crystal & space group & system & functional & remark & result \\
\hline
barium iron tantalate & P4/mmm, no. 123 & on the lattice of Sr2FeTaO6 & DFT-LDA & - & computed band gap 0.0 eV \\
ThBi & R-3m, no. 166 & - & SOGGA11 & - & D(E) averaged from about 0.2 eV below to about 0.2 eV above E$_{F}$ 0.974 states/eV per atom; average band velocity magnitude at E$_{F}$ 6.211 10⁵ m/s; energy relative to the CsCl-type phase 272.4 meV atom⁻¹ \\
K$_{2}$In$_{2}$IBr$_{5}$ & P1, no. 1 & - & HSE & - & average volume per atom 39 Å^3/atom \\
LaAuCu4 & F-43m & - & DFT-LDA & - & D(E) averaged from about 0.2 eV below to about 0.2 eV above E$_{F}$ 0.490 states/eV per atom \\
Ti$_{2}$GaC MAX phase & P6$_{3}$/mmc, no. 194 & -1.5% biaxial strain in the (11-20) plane & PBEsol+DMFT & - & largest long-lived d-shell local moment in the paramagnetic state 0.051 μB; largest instantaneous d-shell moment m$_{inst}$ 1.550 μB; quasiparticle mass enhancement 1.105 \\
Zr$_{4}$C$_{2}$AsSe & P-6m2, no. 187 & - & r²SCAN & - & theoretical density 6.827 g/cm3; avg. NN distance r$_{NN}$ 2.458 angstrom; lattice parameter along the a axis 3.480 angstrom; unit cell dimension c 12.59 angstrom; average distance from the Zr site to its 3 nearest neighbors 2.357 angstrom \\
AgCuZnSiSe$_{4}$ & I-4, no. 82 & - & optPBE-vdW & - & computed minimum direct band gap 0.155 eV \\
V2Ti3Hf2N7 & R3m & - & r²SCAN & - & average volume per atom 10 Å^3/atom \\
Ga$_{3}$In$_{2}$N$_{4}$Sb & Cm, no. 8 & - & r²SCAN & - & D(E) averaged from about 0.2 eV below to about 0.2 eV above E$_{F}$ 0.112 states/eV per atom \\
HfRuGe & Pnma & - & GGA-PBEsol & - & D(E) averaged from about 0.4 eV below to about 0.4 eV above E$_{F}$ 0.459 states/eV per atom \\
Ir$_{5}$NiCu$_{4}$ & P3m1, no. 156 & - & SevenNet-0 (machine-learned potential) & - & bulk modulus B$_{0}$ 225 GPa \\
Ru$_{7}$Pt & P-6m2, no. 187 & - & MACE-MPA-0 (machine-learned potential) & - & elastic stiffness coefficient c$_{44}$ 149.0 GPa; Hill-averaged Poisson ratio 0.266; polycrystalline longitudinal elastic wave velocity v$_{l}$ 6.569 km/s; aggregate shear-wave velocity V$_{S}$ 3.712 km/s; elastic Debye temperature θ$_{D}$ 509.1 K \\
ScPtNiGa & P6$_{3}$mc, no. 186 & - & PBEsol+DMFT & - & largest long-lived d-shell local moment in the paramagnetic state 0.048 μB; largest instantaneous d-shell moment m$_{inst}$ 0.992 μB; quasiparticle mass enhancement 1.089 \\
In$_{3}$Al$_{2}$AsSb$_{4}$ & C2, no. 5 & - & GGA-PBEsol & - & formation energy per atom -0.1 eV/atom \\
KYHfTiO$_{6}$ & F-43m, no. 216 & at 2 GPa & G0W0+BSE & - & refractive index at 589 nm including excitonic effects 2.242 \\
AlB4N5 & I-4 & -3% uniaxial strain along [001] & HSE & - & average volume per atom 7 Å^3/atom \\
WMo$_{2}$S$_{2}$Te$_{4}$ & P3m1, no. 156 & - & PET-OMAD-S+D3(BJ) (machine-learned potential) & - & average volume per atom 21 Å^3/atom \\
MgSc$_{2}$Sn$_{2}$ & P4/mbm, no. 127 & - & SevenNet-l3i5 (machine-learned potential) & - & formation energy per atom -0.5 eV/atom \\
COTe & R3m, no. 160 & at 2 GPa & HSE06+BSE & - & E$_{B}$ of the lowest-lying direct exciton 1.650 eV; first bright exciton energy E$_{X}$ 2.063 eV \\
BaSrRhH$_{5}$ & Imm2, no. 44 & +1.2% uniaxial strain along [100] & DFT-LDA & - & computed band gap 0.5 eV \\
SrPdCu4 & P-6m2 & -0.75% biaxial strain in the (0001) plane & GGA-PBEsol & - & average volume per atom 16 Å^3/atom \\
Mg5BeNiO8 & Immm & - & PBE0 & - & average volume per atom 9 Å^3/atom \\
KCaHgSb & P-43m, no. 215 & on the lattice of KBaHgSb & PET-OMat-S+D3(BJ) (machine-learned potential) & - & polycrystalline longitudinal elastic wave velocity v$_{l}$ 2.445 km/s; aggregate shear-wave velocity V$_{S}$ 1.579 km/s; elastic Debye temperature θ$_{D}$ 157.3 K \\
Y$_{3}$Ni$_{4}$As$_{4}$ & Immm, no. 71 & - & PET-OMat-S (machine-learned potential) & - & bulk modulus B$_{0}$ 108 GPa \\
ZnInGaSe$_{3}$Te & P1, no. 1 & +2.4% uniaxial strain along [100] & GGA-PBEsol & - & m$_{h}$* (harmonic average over directions) 0.238 m_e; strain-induced change in total energy 1.564 meV atom⁻¹; applied uniaxial stress (σ > 0 for tension) 0.818 GPa \\
MgMnIrPt & F-43m & - & GGA-PBEsol & not the ground state & magnetization M 1.0 μB per atom \\
Ge2STe3 & P-3m1 & - & r2SCAN+rVV10 & - & formation energy per atom 0.0 eV/atom \\
zinc zirconate & Pnma, no. 62 & - & GGA-PBEsol & - & bulk modulus B$_{0}$ 186 GPa \\
Sr7In3O2 & Cmmm & -2% uniaxial strain along [100] & MACE-MPA-0 (machine-learned potential) & - & strain-induced change in total energy 1.648 meV atom⁻¹; applied uniaxial stress (σ > 0 for tension) -0.917 GPa \\
Nb3Ru5Ir4 & Pmmm & - & optB86b-vdW & - & D(E) averaged from about 0.4 eV below to about 0.4 eV above E$_{F}$ 0.854 states/eV per atom \\
BaMn$_{2}$PSb & I4mm, no. 107 & no spin & GGA-PBEsol & - & average volume per atom 20 Å^3/atom \\
Ga4TeSe3 & R3m & - & SCAN+rVV10 & doubtful: it includes the strain energy of another functional's geometry & total energy with respect to the Pm-ordered phase -4.415 meV atom⁻¹ \\